Computed values

With PBE, we obtain for Ge1 Si1 (Imm2) (-2.25% biaxial strain in the (100) plane) a strain energy per atom of 12.47 meV/atom and an average in-plane stress (tensile positive) of -4.134 GPa. Calculations on tetrataenite (NiFe) (+1.5% biaxial strain in the (001) plane) with PET-OMat-S (machine-learned potential) yield a strain energy per atom of 3.101 meV/atom and an average in-plane stress (tensile positive) of 2.863 GPa.